DFT results

(001) Al$_{2}$GeO$_{5}$ surface (Cmcm, #63), thickness t = 14.2 Å by HSE06 => E$_{surf}$ 1.57 J/m^2
(10$\bar{1}$0) Sc$_{2}$Pd$_{3}$Al surface (P$\bar{3}$m1, #164), thickness t = 7.8 Å by HSEsol (remark: doubtful: it includes the strain energy of another functional's geometry) => E$_{surf}$ 1.61 J/m^2
(001) TlAt surface (Fm$\bar{3}$m, #225), thickness t = 14.0 Å by HISS (remark: doubtful: it includes the strain energy of another functional's geometry) => E$_{surf}$ 0.08 J/m^2
(100) orthorhombic WP$_{2}$ surface, thickness t = 6.3 Å by PET-OMAD-S (machine-learned potential) => E$_{surf}$ 2.43 J/m^2
(100) Y$_{4}$SiSe$_{3}$ surface (I4/mmm, #139), thickness t = 8.6 Å by MACE-MPA-0 (machine-learned potential) => E$_{surf}$ 0.63 J/m^2
(10$\bar{1}$0) Rh$_{2}$Ni surface (P$\bar{3}$m1, #164), thickness t = 9.1 Å by r2SCAN (remark: doubtful: it includes the strain energy of another functional's geometry) => E$_{surf}$ 2.38 J/m^2
Fe4Co (P-3m1), (10-10) surface, 6.3 Å film by PBEsol (remark: doubtful) => E$_{surf}$ 3.26 J/m^2
(110) PdAg$_{4}$Sn surface (C2/m, #12), thickness t = 7.6 Å by TM (remark: doubtful: it includes the strain energy of another functional's geometry) => E$_{surf}$ 1.25 J/m^2
Ca2V2O7 (C2/m), (110) surface, 16.7 Å film by MS1 (remark: doubtful: it includes the strain energy of another functional's geometry) => E$_{surf}$ 0.54 J/m^2
(11$\bar{2}$0) KRhF$_{6}$ surface (R$\bar{3}$, #148), thickness t = 3.7 Å by r2SCAN => E$_{surf}$ 0.12 J/m^2
(11$\bar{2}$0) NiAgCu$_{4}$ surface (P$\bar{3}$m1, #164), thickness t = 7.8 Å by MACE-MPA-0 (machine-learned potential) => E$_{surf}$ 1.27 J/m^2
(10$\bar{1}$0) Ca$_{2}$MgS$_{3}$ surface (P$\bar{3}$m1, #164), thickness t = 10.1 Å by HISS (remark: doubtful: it includes the strain energy of another functional's geometry) => E$_{surf}$ 1.16 J/m^2